Computed values

silver zinc gallium selenide (AgZn2GaSe4) (space group Pm), S_Se (next to 1 Ga and 3 Zn), substituted fraction x = 1/16 by GGA-PBEsol => substitution energy -0.11 eV
Cu3VS2Te2 (space group Cmm2), Ag substituting for Cu (site 2 of 2), 1 in 12 by r²SCAN => substitution energy 0.42 eV